Computed values

According to r2SCAN, monoclinic Ca4Ag4Bi3Sb (Pm) has a calculated bandgap of 0.00 eV. According to HSE06, the (110) surface of Tl2RuCl2Br4 (C2/m) (5.7 Å film) (remark: doubtful: this k-mesh is coarse for a metal) has an ionization potential of 6.88 eV. At the LDA level, the (11-20) surface of Sc4SnBiN2 (P-6m2) (8.3 Å film) shows a density of electronic states g(E) within roughly 0.2 eV on either side of the Fermi level of 0.659 states/eV per atom. At the HSEsol+SOC level, a (010) slab of monoclinic K4ThO4 (C2/m) (3.7 Å film) shows an ionization potential of 3.23 eV. According to PBEsol, a (100) slab of tetragonal IrRhCo2 (I-4m2) (7.2 Å film) has an E_vac − EF of 5.13 eV. According to PBEsol, a (110) slab of tetragonal ordered HgS0.5Te0.5 (I-42d) (4.4 Å film) has an E_vac − E_CBM of 3.96 eV. At the PBEsol level, the (111) surface of Sc6Al2O (Fm-3m) (10.1 Å film) shows a density of electronic states g(E) within roughly 0.2 eV on either side of the Fermi level of 1.210 states/eV per atom. According to PBEsol, orthorhombic Sr2CdSb2 (Cmc2_1) has a ΔHf of -0.86 eV atom⁻¹. At the r²SCAN-L level, arsenic substituting for aluminum (As_Al) in B20 PdAl (1 in 16) shows a density of electronic states g(E) within roughly 0.4 eV on either side of the Fermi level of 0.199 states/eV per atom. At the PBEsol level, hafnium substituting for lanthanum (Hf_La) (site 1 of 2) in hexagonal LaZnSn (P6_3/mmc) (1 in 12) shows a substitution energy E_sub of 2.24 eV. According to HSE06, indium substituting for magnesium (In_Mg) in tetragonal ordered Mg0.5Hg0.5SiP2 (I-4) (1 in 8) has a calculated largest gap near EF of 2.015 eV and a calculated HOMO-LUMO gap of 0.000 eV. According to HSE06, the (100) surface of CoPt (P4/nmm) (10.7 Å film) (remark: doubtful: the cells may be in different spin or electronic states, so their differences needn't come from the stated change) has a density of electronic states g(E) within roughly 0.2 eV on either side of the Fermi level of 0.390 states/eV per atom, a spin polarization near the Fermi level of -27.09 % and a maximum atom-resolved spin moment of 2.337 Bohr magnetons.